Simulation summary

Calculations on Au adatom on free-standing monolayer h-BN with HSE06 (remark: such sites, shapes and spins missed their lab check) yield a net spin moment (charge -1) of 0.0 μB, a distance from the Au atom to its nearest neighbour, B (charge -1) of 2.30 Å and a Bader charge of the Au atom (charge -1) of -0.68 e.
With ωB97M-V//ωB97X-D3(BJ), we obtain for the gas-phase dissociation Si2H5Cl⁻ → SiH2ClSiH2 + H⁻ (parent molecule: chlorodisilane) (remark: not checked against measurements) a dissociation energy at 0 K of 3.15 eV.